DFT results

| Compound | Symmetry | Theory | Result |
|---|---|---|---|
| RbSrTiF6 | Imma | r²SCAN+U | calculated least direct gap 2.06 eV |
| PbTlSeCl | R3m | HSE06 | calculated least direct gap 1.42 eV; calculated band gap with spin-orbit coupling 1.05 eV; calculated least direct gap with spin-orbit coupling 1.05 eV |
| IrIn2O6 | P42/mnm | HSE06 | calculated least direct gap 1.33 eV |
| Na4GeSe4·14H2O | C2 | r²SCAN+rVV10 | calculated least direct gap 2.76 eV |